First-principles data

At the DFT (PBE) level, the (110) surface of Ti-Mo compound TiMo (C2/m, monoclinic) (6.9 Å thick) shows a density of states within about 0.2 eV of the Fermi energy of 1.171 states/eV per atom.

At the DFT (PBEsol) level, dhcp Pd (P63/mmc) shows a density of states within about 0.2 eV of the Fermi energy of 2.142 states/eV per atom and a Fermi-surface average of v_F of 2.377 10⁵ m/s.

At the r2SCAN meta-GGA level, the (010) surface of VCoSi (vanadium cobalt silicide) (Pnma, orthorhombic) (5.3 Å thick) shows a density of states within about 0.2 eV of the Fermi energy of 1.288 states/eV per atom.

At the DFT (PBE) level, a (001) film of NiFe (about 9 Å thick ({110} on the underlying cubic axes)) shows a density of states within about 0.2 eV of the Fermi energy of 0.999 states/eV per atom, a DOS spin polarization near E_F of -68.50 % and a largest on-site spin moment of 2.947 μ_B.

At the r2SCAN meta-GGA level, the (100) surface of GaAl3 (P21/m) (19.9 Å film) shows a density of states within about 0.2 eV of the Fermi energy of 0.363 states/eV per atom.

At the vdW-DF-cx level, ZnGeSb2 (P-4m2, tetragonal) shows a density of states within about 0.2 eV of the Fermi energy of 0.416 states/eV per atom.

At the DFT (PBE) level, B2 CuPd (110) (14.7 Å thick) (remark: doubtful) shows a density of states within about 0.2 eV of the Fermi energy of 0.649 states/eV per atom.

At the DFT (PBEsol) level, the (010) surface of Cu-Al compound Cu2Al3 (C2/m, monoclinic) (4.4 Å thick) shows a density of states within about 0.2 eV of the Fermi energy of 0.409 states/eV per atom.

At the rVV10 level, TaWS4 (Cm) shows a density of states within about 0.2 eV of the Fermi energy of 0.410 states/eV per atom.

According to DFT-LDA, B20 MnSi (P213) has a density of states within about 0.2 eV of the Fermi energy of 0.655 states/eV per atom, a DOS spin polarization near E_F of -42.36 % and a largest on-site spin moment of 1.060 μ_B. As measured, it has an ordered moment of 0.4 μB (B20, for Mn, approximate, helical ordered state).

According to DFT (PBE), a (001) film of iron (≈9-Å-thick layer) has a density of states within about 0.2 eV of the Fermi energy of 0.969 states/eV per atom, a DOS spin polarization near E_F of -38.36 % and a largest on-site spin moment of 2.687 μ_B.

According to DFT (PBEsol), the (001) surface of Pd-Au compound Pd2Au (Cmcm, orthorhombic) (9.9 Å thick) has a density of states within about 0.2 eV of the Fermi energy of 1.261 states/eV per atom.

According to PW91, the (001) surface of Ti3Sn (Cmcm) (7.1 Å film) has a density of states within about 0.2 eV of the Fermi energy of 1.831 states/eV per atom.

According to rSCAN, the (001) surface of Au (Fm-3m) (6.1 Å film) has a density of states within about 0.2 eV of the Fermi energy of 0.281 states/eV per atom.

At the DFT (PBE) level, the (101) surface of Zn-In compound ZnIn2 (I4/mcm, tetragonal) (8.6 Å thick) shows a density of states within about 0.2 eV of the Fermi energy of 0.473 states/eV per atom.

According to PW91, Pt2Mo-type VNi2 (Immm) has a density of states within about 0.2 eV of the Fermi energy of 0.851 states/eV per atom and a Fermi-surface average of v_F of 3.521 10⁵ m/s.

According to DFT (PBEsol), the (001) surface of Ta2VSi6 (C222) (19.4 Å film) has a density of states within about 0.2 eV of the Fermi energy of 0.604 states/eV per atom.

At the DFT (PBEsol) level, alpha-titanium (P63/mmc, hexagonal) shows a density of states within about 0.2 eV of the Fermi energy of 1.055 states/eV per atom and a Fermi-surface average of v_F of 2.608 10⁵ m/s.

According to DFT (PBE), WVO4 (tungsten vanadium oxide) (Cmmm, orthorhombic) has a density of states within about 0.2 eV of the Fermi energy of 0.559 states/eV per atom.

According to DFT (PBEsol), the (110) surface of TiNbCu2 (P4mm) (8.8 Å film) has a density of states within about 0.2 eV of the Fermi energy of 0.940 states/eV per atom.

At the DFT (PBE) level, WSiC2 (11-20) (P63mc, hexagonal) (7.8 Å thick) shows a density of states within about 0.2 eV of the Fermi energy of 0.294 states/eV per atom.

At the r2SCAN meta-GGA level, CoPdO2 delafossite (11-20) (5.6 Å thick) shows a density of states within about 0.2 eV of the Fermi energy of 0.379 states/eV per atom.

At the DFT (PBEsol) level, the Au-Ga compound AuGa (Pnma, orthorhombic) shows a density of states within about 0.2 eV of the Fermi energy of 0.262 states/eV per atom.

According to PW91, ordered RuP0.5Sb0.5 (010) (Pmn21, orthorhombic) (19.4 Å thick) has a density of states within about 0.2 eV of the Fermi energy of 0.705 states/eV per atom.

According to DFT (PBEsol), InB2P3 (100) (Imm2, orthorhombic) (5.1 Å thick) (remark: doubtful) has a density of states within about 0.2 eV of the Fermi energy of 0.202 states/eV per atom.

At the r2SCAN meta-GGA level, orthorhombic NiTiSi (001) (3.5 Å thick) shows a density of states within about 0.2 eV of the Fermi energy of 0.984 states/eV per atom.

At the PBEsol+D3(BJ) level, the Au-Zn compound AuZn (P63/mmc, hexagonal) shows a density of states within about 0.2 eV of the Fermi energy of 0.257 states/eV per atom and a Fermi-surface average of v_F of 10.75 10⁵ m/s.

According to DFT (PBEsol), the (100) surface of SrPd2As2 (strontium palladium arsenide) (I4/mmm, tetragonal) (4.4 Å thick) (remark: doubtful) has a density of states within about 0.2 eV of the Fermi energy of 0.418 states/eV per atom.

At the DFT (PBEsol) level, the Cd-In compound CdIn (P4/nmm, tetragonal) shows a density of states within about 0.2 eV of the Fermi energy of 0.395 states/eV per atom.

According to DFT (PBEsol), a (10-10) film of zirconium (about 11 Å thick, with niobium in place of the outermost zirconium) has a density of states within about 0.2 eV of the Fermi energy of 1.619 states/eV per atom.

At the DFT (PBE) level, a (0001) film of Pt-Rh compound Pt2Rh (thickness ≈ 14 Å, indexed as {111} in the underlying cubic cell, Ir substituted for the outermost Pt) shows a density of states within about 0.2 eV of the Fermi energy of 1.667 states/eV per atom.

At the DFT (PBEsol) level, a (311) film of aluminum (about 11 Å thick, with silver in place of the outermost aluminum) (remark: doubtful) shows a density of states within about 0.2 eV of the Fermi energy of 0.386 states/eV per atom.